r2SCAN meta-GGA predicts that Ti₈ZnBi₂ (space group C2/m, No. 12) has an incompressibility of 98 GPa.
r2SCAN meta-GGA gives Sc₂HfIr₂ (space group P-3m1, No. 164) a mean atomic volume of 19.7 A^3/atom.
r2SCAN meta-GGA gives YInSn (space group Cmcm, No. 63) a mean atomic volume of 26.1 A^3/atom.
r2SCAN meta-GGA gives La₂Mg₄NiRh (space group Amm2, No. 38) a mean Bader effective charge QB of La of 1.08 e, a mean Bader effective charge QB of Mg of 0.98 e, a mean Bader effective charge QB of Ni of -2.83 e and a mean Bader effective charge QB of Rh of -3.25 e.